Simulation summary

Task: estimate the revPBE+D3 result for monoclinic BeAlSiO4(OH) (space group #14).
Answer: elastic constant C33 304 GPa, elastic constant C44 102 GPa and elastic constant C66 75.9 GPa